First-principles data

Within r²SCAN+rVV10, SiBON glass (37.7 at.% Si, 4.2 at.% B, 11 at.% O and 47.1 at.% N) (remark: a learned potential made the glass) is found to have a density ρ of 2.925 g/cm3, a Young's modulus E of 225.199 GPa, an average cation coordination number of 3.903, a mean nearest-neighbour bond distance of 1.705 Å and a per-atom formation energy of -1.352 eV atom⁻¹.
Se-As-Si-Ge glass (33 at.% As, 15 at.% Si and 6 at.% Ge, balance Se) was studied in HSE06 hybrid DFT (remark: a learned potential made the glass), where its computed energy gap excluding band tails equals 2.214 eV.
SiB1.125C9.75N0.625 glass (3.133 g/cc) was studied in r²SCAN+rVV10 (remark: a learned potential made the glass; the glass is under strong stress), where its harmonic heat capacity at 500 K equals 1.19 J/g·K and its harmonic heat capacity at 600 K equals 1.34 J/g·K.
titanium lanthanum aluminum oxide glass (Ti0.57La0.31Al0.12O1.785) was studied in r²SCAN+rVV10 (remark: a learned potential made the glass), where its Cahill-Watson-Pohl minimum thermal conductivity at room temperature equals 1.0 W/(m·K), its Cahill-Pohl lower limit to the thermal conductivity at high T equals 1.1 W/(m·K), its speed of sound (longitudinal) equals 5.62 km/s and its transverse sound velocity vt equals 2.85 km/s.
tantalum tungsten germanium titanium oxide glass (Ta0.48W0.26Ge0.17Ti0.09O2.5) was studied in r²SCAN+rVV10 (remark: a learned potential made the glass; the cells have voids), where its density ρ equals 6.01 g/cm3.
Te-Se-Sb glass (37 at.% Se and 25 at.% Sb, balance Te) was studied in r²SCAN+rVV10 (remark: a learned potential made the glass), where its density ρ equals 5.45 g/cm3.
AlSiON glass (20.2 at.% Al, 20.2 at.% Si, 36.9 at.% O and 22.6 at.% N) was studied in r²SCAN+rVV10 (remark: a learned potential made the glass), where its Cahill-Watson-Pohl minimum thermal conductivity at room temperature equals 1.4 W/(m·K), its Cahill-Pohl lower limit to the thermal conductivity at high T equals 2.0 W/(m·K), its speed of sound (longitudinal) equals 8.47 km/s and its transverse sound velocity vt equals 4.74 km/s.
Within r²SCAN+rVV10, S-Te-Ge-As glass (29 at.% Te, 24 at.% Ge and 15 at.% As, balance S) (remark: a learned potential made the glass; its conductivities tend to be high) is found to have a Cahill-Watson-Pohl minimum thermal conductivity at room temperature of 0.30 W/(m·K), a Cahill-Pohl lower limit to the thermal conductivity at high T of 0.31 W/(m·K), a speed of sound (longitudinal) of 2.53 km/s and a transverse sound velocity vt of 1.39 km/s.